r2SCAN with independent particles and HSE06's gap, at long wavelengths predicts that germanium disulphide (GeS2) [Pnma, #62] (gap: HSE06, wavelength: 589, thickness: 500) has a zero-frequency IPA refractive index n(0) of 2.32 and a long-wavelength birefringence in the independent-particle approximation of 0.033. As measured, GeS2 (amorphous) has a refractive index of 2.2 (at 589 nm).
r2SCAN+rVV10 with independent particles and HSE06's gap, at long wavelengths gives KAlH2F2 [P4/mmm, #123] (gap: HSE06, wavelength: 589, thickness: 500) a zero-frequency IPA refractive index n(0) of 1.52 and a long-wavelength birefringence in the independent-particle approximation of 0.031.
r2SCAN+rVV10 with independent particles and HSE06's gap, at long wavelengths gives alpha-copper(I) gallium oxide (gap: HSE06, wavelength: 290, thickness: 500) a zero-frequency IPA refractive index n(0) of 2.14 and a long-wavelength birefringence in the independent-particle approximation of 0.231.
r2SCAN+rVV10 with independent particles and HSE06's gap, at long wavelengths predicts that ZnSe6 [C2, #5] (gap: HSE06, wavelength: 589, thickness: 500) has a zero-frequency IPA refractive index n(0) of 3.30 and a long-wavelength birefringence in the independent-particle approximation of 0.830.